Simulation summary

When a fluorine–hydrogen defect pair (F_{i}–H_{i}) in c-diindium trioxide (total magnetic moment 1 μB for q = +1 and 0 μB for q = 0) is calculated with DD-r2SCAN (remark: such barriers missed their lab check, and real ones can be far lower), the electron capture barrier Eb (classical, CCD, initial charge state q = +1) is 0.44 eV.
When an aluminum–indium defect pair (Al_{Ge}–In_{Ge}) in α-germanium (total magnetic moment 1 μB for q = -1 and 0 μB for q = -2) is calculated with HSE06 (remark: the pair isn't bound at some charges; from an extrapolated curve; such barriers missed their lab check, and real ones can be far lower), the hole capture barrier Eb (classical, CCD, initial charge state q = -2) is 0.24 eV.
We ran HSE06 on molybdenum in an interstitial position (Mo_{i}) in α-aluminum(III) oxide (total magnetic moment 1 μB for q = -1 and 0 μB for q = -2) (remark: one charge is never the lowest (negative U); such barriers missed their lab check, and real ones can be far lower) and found that its electron capture barrier Eb (classical, CCD, initial charge state q = -1) is 0.03 eV and its Marcus-theory energy barrier to electron capture, initial charge -1 is 0.03 eV.
When potassium incorporated on the gallium sublattice (K_{Ga}) in monoclinic gallium sesquioxide (Ga site surrounded by 6 O atoms averaging 2.00 Å away, m_tot(q = +1) = 1 μB, m_tot(q = 0) = 0 μB) is calculated with r²SCAN (remark: the same atoms are lower as another defect; the host also self-traps holes; from an extrapolated curve; such barriers missed their lab check, and real ones can be far lower), the hole capture barrier Eb (classical, CCD, initial charge state q = 0) is 0.04 eV and the hole capture barrier from Marcus theory (initial charge state 0) is 0.08 eV.